1. WMn2Ga [P4/mmm], (110) surface, 6.3 Å film: DFT-r2SCAN magnetic moment per atom 1.34 Bohr magnetons per atom
2. CoIr2Mo [#40]: BLYP DOS within ~0.4 eV of EF 0.838 states/eV per atom